DFT results

Q: What does RPBE give for V_Al-V_Zr divacancy in Al3Zr intermetallic (space group Pm-3m) (remark: the same calculation in r2SCAN missed its lab check on diffusion in compounds; a lower path may exist)?
A: The migration barrier is 2.16 eV, the activation energy of diffusion, formation plus migration (stoichiometric crystal at 300 °C) is 3.32 eV and the migration barrier counted from the lowest metastable state on its path is 2.04 eV.

Task: estimate the DFT-PBEsol result for the La vacancy on Al/La-terminated C15 Al2La(111) (lowest-energy surface reconstruction found within the (1×1) cell) (remark: the same calculation in r2SCAN missed its lab check on pure metals' adatoms; a lower form of the defect may exist).
Answer: migration barrier 1.54 eV and activation energy of diffusion, formation plus migration (stoichiometric crystal at 300 °C) 3.16 eV

Q: What does RPBE give for the aluminum vacancy defect on the (210)-oriented surface of CsCl-type NiAl terminated by Al atoms (ideal surface with the energetically preferred termination) (remark: the same calculation in r2SCAN missed its lab check on pure metals' adatoms)?
A: The migration barrier (along [001]) is 0.96 eV, the activation energy of diffusion, formation plus migration (along [001], stoichiometric crystal at 300 °C) is 1.27 eV, the migration barrier (across [001]) is 2.06 eV and the activation energy of diffusion, formation plus migration (across [001], stoichiometric crystal at 300 °C) is 2.37 eV.

Task: estimate the DFT-r2SCAN result for B_i diffusion in bixbyite Sc2O3 (path: the lowest for long-range travel, charge +3) (remark: not checked against measurements).
Answer: migration barrier 2.24 eV

Q: What does DFT-HSE06 give for Li_i diffusion in CuAu-type In0.5Ga0.5As (an ordered alloy, path: the lowest for long-range travel within one plane, charge +1) (remark: not checked against measurements)?
A: The migration barrier is 0.52 eV.

Task: estimate the optB86b-vdW on r2SCAN geometries result for Ag_i diffusion in titanium aluminum nitride TiAlN2 (space group I41/amd) (ordered alloy) (remark: not checked against measurements).
Answer: migration barrier (in all three dimensions) 1.33 eV and solution energy at the highest saddle (against bulk Ag) 12.83 eV

Task: estimate the RPBE result for vacancy-assisted diffusion of substitutional tin on ruthenium sites in hcp Ru (space group P63/mmc) (path: the lowest for long-range travel).
Answer: migration barrier 2.42 eV

Q: What does DFT-PBEsol give for a platinum interstitial in PtAl intermetallic (space group P213) (remark: the same calculation in r2SCAN missed its lab check on diffusion in compounds)?
A: The migration barrier is 0.90 eV and the activation energy of diffusion, formation plus migration (stoichiometric crystal at 300 °C) is 5.05 eV.

Q: What does DFT-PBEsol give for Mn_i diffusion in monoclinic HfO2 (path: the lowest for long-range travel along one line, charge +2) (remark: a change of spin could lower the barrier; not checked against measurements)?
A: The migration barrier is 3.26 eV and the migration volume (positive if pressure raises the barrier) is 8.6 Å³.

Q: What does DFT-r2SCAN give for diffusion of the Co self-interstitial along the coincidence interface of B20 CoSi(001) with TiN(001) (4:9 supercell match, relative rotation 0°, with the strain (-2.4% and -2.4%) applied to TiN) (remark: this method missed its lab check; an idealized interface; a path might leave an antisite behind; the host has moments that may be an artifact; not relaxed in its magnetic state; the interface was relaxed in a higher electronic state)?
A: The migration barrier (along [100]) is 1.87 eV, the migration barrier (along [010]) is 1.87 eV, the migration barrier in the easiest direction minus the bulk's is 0.47 eV and the migration barrier in the easiest direction minus the bulk's, plus the segregation energy is -3.89 eV.

Q: What does RPBE give for the Ti adatom on Si/Ti-terminated Mn5Si3-type Ti5Si3(0001) (ideal cut, lowest-energy termination) (remark: the same calculation in r2SCAN missed its lab check on pure metals' adatoms; uses lower magnetic states in which it wasn't relaxed)?
A: The migration barrier is 1.46 eV.

Q: What does DFT-PBEsol give for Pt_i diffusion in 4H-SiC (path: the lowest for long-range travel within one plane, charge 0) (remark: not checked against measurements)?
A: The migration barrier is 0.94 eV, the migration volume (positive if pressure raises the barrier) is 1.3 Å³, the slope of the migration barrier with tensile biaxial strain in the (001) plane is -8 meV/%, the slope of the migration barrier with tensile strain under uniaxial stress along [100] (minimum over orientations) is -67 meV/% and the slope of the migration barrier with tensile strain under uniaxial stress along [100] (maximum over orientations) is 110 meV/%.

Q: What does PBEsol on r2SCAN geometries give for Ti migration by the vacancy mechanism in Ti2N (space group P42/mnm) (self-diffusion) (remark: not checked against measurements; activation energies built on it missed their lab check)?
A: The migration barrier (in all three dimensions) is 2.37 eV.

Q: What does DFT-r2SCAN give for Ar migration by the interstitial mechanism in bixbyite In2O3 (space group Ia-3) (path: the lowest for long-range travel, charge 0) (remark: not checked against measurements)?
A: The migration barrier is 2.64 eV, the migration volume (positive if pressure raises the barrier) is 1.3 Å³, the slope of the migration barrier with tensile biaxial strain in the (001) plane (minimum over orientations) is -123 meV/%, the slope of the migration barrier with tensile biaxial strain in the (001) plane (maximum over orientations) is 86 meV/%, the slope of the migration barrier with tensile strain under uniaxial stress along [110] (minimum over orientations) is -68 meV/% and the slope of the migration barrier with tensile strain under uniaxial stress along [110] (maximum over orientations) is 114 meV/%.

Q: What does DFT-r2SCAN give for Ru migration by the interstitial mechanism in Zr (space group P63/mmc) (remark: not checked against measurements; activation energies built on it missed their lab check)?
A: The migration barrier (in all three dimensions) is 0.26 eV.

Q: What does DFT-r2SCAN give for the Ru adatom on Al/Ru-terminated Os2Al3-type Ru2Al3(112) (ideal cut, lowest-energy termination) (remark: this method missed its lab check on pure metals' adatoms; uses lower magnetic states in which it wasn't relaxed; this ideal face wouldn't be stable in equilibrium)?
A: The migration barrier (along [-110]) is 1.39 eV and the activation energy of diffusion, formation plus migration (along [-110], stoichiometric crystal at 300 °C) is 2.44 eV.

Q: What does optB86b-vdW on r2SCAN geometries give for Co migration by the interstitial mechanism in W2C (space group P-31m) (remark: not checked against measurements)?
A: The migration barrier (in all three dimensions) is 2.11 eV and the solution energy at the highest saddle (against bulk Co) is 4.43 eV.

Task: estimate the PBEsol on r2SCAN geometries result for cobalt diffusion by exchange with a vacancy in tungsten silicide WSi2 (space group I4/mmm) (occupying the W lattice site, associated with a missing W atom) (remark: not checked against measurements; an upper bound; activation energies built on it missed their lab check).
Answer: migration barrier (within the (001) plane) 6.51 eV, upper bound on the migration barrier (in all three dimensions) 7.00 eV and top of the highest hop in which the guest moves (above the lowest guest-vacancy pair) 3.47 eV

Task: estimate the RPBE result for diffusion of the Co vacancy along the coincidence interface of Si-terminated CoSi2(111) with Ta-terminated WC-type TaN(0001) (7:12 supercell match, relative rotation 10.9°, with the strain (-2.2% and -2.2%) applied to TaN) (remark: the same calculation in r2SCAN missed its lab check; an idealized interface).
Answer: migration barrier (along [-101]) 2.72 eV, migration barrier (along [1-21]) 2.72 eV, migration barrier in the easiest direction minus the bulk's 0.40 eV and migration barrier in the easiest direction minus the bulk's, plus the segregation energy -0.25 eV

Task: estimate the DFT-PBEsol result for a single Mo adatom on the Al-terminated C2/m Al8Mo3(100) surface (most stable ideal bulk termination, β = 101° cell setting) (remark: the same calculation in r2SCAN missed its lab check on pure metals' adatoms; its lowest form is Mo on Al's site plus Al adatom; a lower path may exist; uses lower magnetic states in which it wasn't relaxed).
Answer: migration barrier (across [0-10]) 2.47 eV, activation energy of diffusion, formation plus migration (across [0-10], stoichiometric crystal at 300 °C) 3.71 eV, migration barrier counted from the lowest metastable state on its path (across [0-10]) 2.40 eV and saddle-point energy relative to the unreconstructed defect (across [0-10]) 2.14 eV

Task: estimate the DFT-PBEsol result for diffusion of the interstitial N along the (211) twin boundary in θ-CuAl2 (remark: not checked against measurements).
Answer: migration barrier (along [01-1]) 1.55 eV, migration barrier (in the plane, perpendicular to [01-1]) 1.55 eV, migration barrier in the easiest direction minus the bulk's -0.01 eV and migration barrier in the easiest direction minus the bulk's, plus the segregation energy -0.24 eV

Q: What does DFT-PBEsol give for diffusion of the Co vacancy in bulk B20 CoSi (remark: the same calculation in r2SCAN missed its lab check; the saddle's electronic state is unsure)?
A: The migration barrier is 3.30 eV.

Q: What does DFT-PBEsol give for the Ti atom adsorbed on Si-terminated C54-TiSi2(111) (top atoms shifted to the lowest form found in the cut's own cell, with a the shortest axis and c the longest) (remark: the same calculation in r2SCAN missed its lab check on pure metals' adatoms; a lower path may exist; the path runs obliquely to this direction)?
A: The migration barrier (along [-110]) is 1.86 eV, the activation energy of diffusion, formation plus migration (along [-110], stoichiometric crystal at 300 °C) is 2.64 eV, the migration barrier (across [-110]) is 1.86 eV and the activation energy of diffusion, formation plus migration (across [-110], stoichiometric crystal at 300 °C) is 2.64 eV.

Task: estimate the PBEsol on r2SCAN geometries result for cobalt diffusion by exchange with a vacancy in Ti3SiC2 (space group P63/mmc) (occupying the Si lattice site, associated with a missing Si atom) (remark: not checked against measurements; a lower path may be missing; activation energies built on it missed their lab check).
Answer: migration barrier (within the (001) plane) 0.89 eV and top of the highest hop in which the guest moves (above the lowest guest-vacancy pair) 0.55 eV

Task: estimate the RPBE on r2SCAN geometries result for Cu_i diffusion in molybdenum phosphide MoP (space group P-6m2) (remark: not checked against measurements).
Answer: migration barrier (along [001]) 1.88 eV, migration barrier (in all three dimensions) 2.43 eV and solution energy at the highest saddle (against bulk Cu) 5.20 eV

Task: estimate the RPBE result for vacancy-assisted diffusion of substitutional indium on titanium sites in hcp Ti (path: the lowest for long-range travel within one plane).
Answer: migration barrier 0.62 eV

Task: estimate the DFT-r2SCAN result for diffusion of the interstitial N in bulk CsCl-type RhAl (remark: not checked against measurements).
Answer: migration barrier 0.23 eV

Q: What does RPBE on r2SCAN geometries give for copper diffusion by exchange with a vacancy in Rh (space group Fm-3m) (occupying the Rh lattice site, associated with a missing Rh atom) (remark: not checked against measurements)?
A: The migration barrier (in all three dimensions) is 1.54 eV, the top of the highest hop in which the guest moves (above the lowest guest-vacancy pair) is 0.86 eV and the solute-vacancy binding energy (positive if they attract) is 0.04 eV.

Task: estimate the RPBE result for the Al vacancy on Al/Y-terminated D019 Al3Y(10-10) (ideal cut, lowest-energy termination) (remark: the same calculation in r2SCAN missed its lab check on pure metals' adatoms).
Answer: migration barrier (along [001]) 0.82 eV and activation energy of diffusion, formation plus migration (along [001], stoichiometric crystal at 300 °C) 1.89 eV

Task: estimate the RPBE result for vacancy-assisted diffusion of substitutional tantalum on aluminum sites in α-Al (path: the lowest for long-range travel).
Answer: migration barrier 2.05 eV

Q: What does DFT-r2SCAN give for Sc_ad on Sc/Si-terminated ScSi(010) (CrB type) (ideal surface with the energetically preferred termination) (remark: this method missed its lab check on pure metals' adatoms; uses lower magnetic states in which it wasn't relaxed)?
A: The migration barrier (along [001]) is 0.26 eV, the activation energy of diffusion, formation plus migration (along [001], stoichiometric crystal at 300 °C) is 3.00 eV, the migration barrier (across [001]) is 0.56 eV and the activation energy of diffusion, formation plus migration (across [001], stoichiometric crystal at 300 °C) is 3.30 eV.

Task: estimate the DFT-PBEsol result for Ge_i diffusion in diamond cubic Si (space group Fd-3m) (path: the lowest for long-range travel, charge 0).
Answer: migration barrier 0.48 eV